DFT results

Task: estimate the r2SCAN on HSE06 geometries result for Sr on Al's site in wurtzite AlN in P63mc (charge 0, spin 1/2, about Cs symmetry, nucleus: Al with 4 N at 1.87 to 1.90 Å, 3.19 Å from the atom with the most spin) (remark: the isotropic part lacks core polarization).
Answer: a_iso(²⁷Al) 1.00 MHz and b(²⁷Al) = (A_∥ − A_iso)/2 0.70 MHz

Task: estimate the r2SCAN on HSE06 geometries result for ruthenium in an interstitial position in α-aluminum oxide (charge 0, spin 1, about S6 symmetry, nucleus: Al with 6 O at 1.84 to 2.13 Å and 1 Ru at 2.20 Å, 2.2 Å from the atom with the most spin, mean of 2 alike) (remark: the ground state is unsure; the isotropic part lacks core polarization).
Answer: a_iso(²⁷Al) -25.0 MHz and b(²⁷Al) = (A_∥ − A_iso)/2 0.73 MHz